Calculated properties

Task: estimate the PBEsol on HSE06 geometries result for a zinc dopant on a germanium site in rutile germanium dioxide (charge -1, spin 1/2, about D2h symmetry, nucleus: Ge with 6 O at 1.87 to 1.91 Å, 5.32 Å from the atom with the most spin, mean of 4 alike) (remark: not a gapped ground state in this method).
Answer: ⁷³Ge quadrupolar coupling constant 16.2 MHz and spin-up minus spin-down electron count in the atom's Voronoi cell 0.000 electrons

Task: estimate the HSE06 result for a defect pair of a germanium dopant on an aluminum site and a germanium dopant on an aluminum site in wurtzite aluminum nitride (charge -1, spin 1/2, about Cs symmetry, nucleus: Ge with 3 N at 2.02 to 2.04 Å, part of the defect, 2.81 Å from the atom with the most spin) (remark: this charge is never the stable one).
Answer: ⁷³Ge quadrupolar coupling constant 46.6 MHz, η 0.48, spin-up minus spin-down electron count in the atom's Voronoi cell 0.094 electrons, site-projected net spin of s character (PAW sphere) 0.026 electrons, p-projected spin magnetization within the atom's PAW sphere 0.013 electrons and atomic d spin population ρ_d (PAW sphere) 0.008 electrons